Computed values

| Crystal | System | Method | Remark | Result |
|---|---|---|---|---|
| amorphous HfO2 bearing 6.7 OH groups per square nanometer | surface O atom (bonded to H and Hf, and to Ta of the adsorbate; donating an H bond to O; level with the adsorbate-free surface's top heavy atom) beside the adsorbed product of the step O-H* + Ta(NMe2)5 → O-Ta(NMe2)4* + HNMe2, coverage 0.84 per nm² | PBEsol ΔSCF on r2SCAN+rVV10 geometries | its lab check passed, but had no case like this; one small patch, and a learned potential made the glass; the product may have lower forms | O 1s BE (vs. E_vac of the adsorbate-free surface, one-point calibration to experiment) 535.63 eV; ΔE_B(O 1s) relative to the substrate line 1.12 eV |
| SiO2(101) (α-cristobalite, 4.9 single silanols/nm²) | band of the bend of OH bonded to Si (mixed with the motion of the slab's own bonds; Si-O stretch of OH bonded to Si; 2 modes per cell) at the reacting site before the step O-HfCl3* + H2O → O-HfCl2(OH)* + HCl (earlier: HfCl4 binds at O-H and loses Cl as HCl), 1.6 nm² cell | PBEsol | not checked against measurements; less sure, as it couples to atoms that were held; rough, from few k-points | infrared intensity per cell, sum of the two in-plane polarizations 390 km/mol |
| alpha-alumina | iridium replacing aluminum (IrAl), charge -3, spin 1/2, about C1 symmetry, nucleus: Al with 6 O at 1.84 to 1.97 Å, 4.44 Å from the atom with the most spin | r2SCAN on HSE06 geometries | this charge is never the stable one; the isotropic part lacks core polarization | ²⁷Al Fermi contact coupling A_iso 24.5 MHz; b(²⁷Al) = (A_∥ − A_iso)/2 1.53 MHz |